DFT results

crystal; system; theory; remark; result
gaseous TaCl3; name: tantalum trichloride; B2GP-PLYP-D3(BJ)//ωB97X-D3(BJ); a ground state's spin is unsure; singlet–triplet electronic energy gap (ET − ES) 0.05 eV
gaseous MoCp2Br⁺; singlet, cation of: bromobis(cyclopentadienyl)molybdenum; r2SCAN-D4//ωB97X-D3(BJ); a ground state's spin is unsure; singlet–triplet electronic energy gap (ET − ES) -0.02 eV
gaseous Ru(allyl)⁻; singlet, anion of: (allyl)ruthenium; PBE0-D3(BJ)//ωB97X-D3(BJ); "a ground state's spin is unsure; lacks the spin-orbit correction"; "singlet–triplet electronic energy gap (ET − ES) 0.01 eV; Eel(S = 2) − Eel(S = 0) 0.35 eV"
gaseous RuH(CO)2⁻; singlet, anion of: dicarbonylhydridoruthenium; B2GP-PLYP-D3(BJ)//ωB97X-D3(BJ); -; singlet–triplet electronic energy gap (ET − ES) 0.81 eV
gaseous Ru(O2CH)3⁻; singlet, anion of: tris(formato)ruthenium; ωB97M-V//ωB97X-D3(BJ); -; singlet–triplet electronic energy gap (ET − ES) 0.39 eV
gaseous Ta(NtBu)(NEt2); name: (tert-butylimido)(diethylamido)tantalum; r2SCAN-D4//ωB97X-D3(BJ); -; singlet–triplet electronic energy gap (ET − ES) 0.26 eV
gaseous MoH(CO)4⁺; singlet, cation of: tetracarbonylhydridomolybdenum; r2SCAN-D4//ωB97X-D3(BJ); -; singlet–triplet electronic energy gap (ET − ES) 0.56 eV
gaseous TaCl3(OiPr)⁻; singlet, anion of: trichloro(isopropoxo)tantalum; r2SCAN-D4//ωB97X-D3(BJ); -; singlet–triplet electronic energy gap (ET − ES) 0.16 eV